Within DFT (r2SCAN), V(Cu) (q = 0) in Y3CuO (#63) (calculated in a cell of 30 atoms) is found to have a density of states within about 0.4 eV of the Fermi level of 0.777 states/eV per atom.
Mn3Sn2 (#166) was studied in DFT (PBEsol) (remark: not the ground state), where its density of states within about 0.2 eV of the Fermi level equals 1.084 states/eV per atom, its spin polarisation near the Fermi level equals 38.94 %, its shear modulus (Hill average) equals 50.29 GPa, its Young's modulus (Hill average) equals 132.3 GPa, its elastic constant C11 equals 217.8 GPa and its elastic constant C12 equals 102.2 GPa.